First-principles data

| crystal | symmetry | case | theory | TC (HSE06, energy mapping) [K] |
|---|---|---|---|---|
| lutetium iron chromium oxide LuFe2CrO6 | R3 | transition: Curie | HSE06 fit to orders, Monte Carlo | 463 |
| Ni3Fe5AlCr3O15N | Cm | transition: Curie | HSE06 fit to orders, Monte Carlo | 499 |
| calcium nickel oxide CaNiO2 | Fd-3m | couplings: orders-hse06, transition: Curie, tesla: 5 | HSE06 fit to orders, Monte Carlo | 28 |